[r2SCAN+rVV10] (101) surface of α-cristobalite SiO2 with 4.9 Q³ silanols/nm², band of the C-C stretch of CH bonded to two C and Ru (mixed with the bend of CH bonded to two C and Ru; scissor of CH2 bonded to C and Ru; one mode per cell) at the reacting site after the step O-H* + Ru(EtCp)(dmpd) → O-Ru(dmpd)* + EtCpH (dmpd = 2,4-dimethylpentadienyl), 1.6 nm² cell (remark: the product may have lower forms): average length of the bonds undergoing the stretching vibration = 1.430 Å, interatomic force constant along the bond axis, from the Cartesian Hessian = 27.5 eV/Å², assigned motion's contribution to the vibrational band = 33 %